DFT results

r²SCAN run on amorphous Al0.5Si0.5N1.17 on a ML MoTe2 substrate (remark: a learned potential made the glass; this method failed its lab check) finished: gate insulator density ρ_ins = 2.800 g/cc, electronic contribution to the insulator's dielectric constant = 3.955
HSE06 run on ZnTe(110) deposited on InGaAs2(112) [zincblende (110)], lattice match 2 (remark: not checked against measurements) finished: valence band offset (ZnTe relative to InGaAs2) = -0.19 eV, conduction band offset (ZnTe relative to InGaAs2) = 1.27 eV
r2SCAN+rVV10 with HSE06 band edges run on SiO2(110) [I-42d] deposited on LaNbO4(110) finished: valence band offset (SiO2 relative to LaNbO4) = -0.87 eV, conduction band offset (SiO2 relative to LaNbO4) = 1.69 eV
r2SCAN+rVV10 with HSE06 band edges run on NbAs(001)/CuBSe2(110) (remark: this method failed a lab check: a barrier's change between two metals on one substrate) finished: n-SBH = 1.42 eV, p-SBH = 0.93 eV
r²SCAN run on IrGa on InAs(001) finished: areal energy density of the interface = 0.80 J/m^2
r²SCAN run on interfacial O interstitial, NiGe(001) on Ge(001), 1.03×10¹⁴ per cm² (remark: another sort of site lies lower; the Fermi level reaches a band edge; an idealized interface; this method failed its lab check) finished: n-SBH shift relative to the undoped interface = -0.02 eV
r2SCAN+rVV10 run on hexagonal CdS(10-10) grown on tetragonal BaTiO3(100) finished: interface separation energy = 0.72 J/m^2, smallest cross-interface atomic separation = 2.22 Å, potential step due to the interface dipole = 0.85 eV
r2SCAN+rVV10 run on Tl(0001) on TiO2(100) (rutile structure) finished: film–substrate separation = 2.51 Å
r²SCAN run on Pt5Ga3 contact to 3C-SiC(110) finished: areal energy density of the interface = 0.65 J/m^2
a dielectric-dependent hybrid with spin–orbit coupling run on β-Al0.75Ga1.25O3/β-Al1.25Ga0.75O3 on β-Al0.75Ga1.25O3(001) finished: conduction band offset (β-Al1.25Ga0.75O3 relative to β-Al0.75Ga1.25O3) = 0.481 eV, calculated band gap of β-Al0.75Ga1.25O3 = 5.937 eV, calculated band gap of β-Al1.25Ga0.75O3 = 6.570 eV
r2SCAN+rVV10 run on AlB2-type YSi2(11-20) grown on BaO2H2(001) finished: smallest cross-interface atomic separation = 2.30 Å, potential step due to the interface dipole = 1.85 eV
r2SCAN+rVV10 run on MoSi2N4 on BiTeI finished: binding energy per unit area = 14.17 meV Å⁻², interfacial distance = 3.508 Å, interface dipole barrier = -0.079 eV
r2SCAN+rVV10 with HSE06 band edges run on P6/mmm LaGa2(0001) on Pnma BaCu2Se2(101) (remark: this method failed a lab check: a barrier's change between two metals on one substrate) finished: n-SBH = 0.53 eV, p-SBH = 1.16 eV
r2SCAN+rVV10 run on Re(0001) on Ta3N5(011) (pseudobrookite type) finished: film–substrate separation = 0.95 Å
r2SCAN+rVV10 with HSE06 band edges run on CuAlTe2(110) deposited on InGaAs2(112) [zincblende (110)], lattice match 2 (remark: not checked against measurements) finished: valence band offset (CuAlTe2 relative to InGaAs2) = -0.14 eV, conduction band offset (CuAlTe2 relative to InGaAs2) = 1.41 eV
r2SCAN with HSE06 band edges run on Hf2Si contact to Si(001), with segregated La (remark: this method failed its lab check) finished: n-SBH = 0.25 eV, p-SBH = 0.87 eV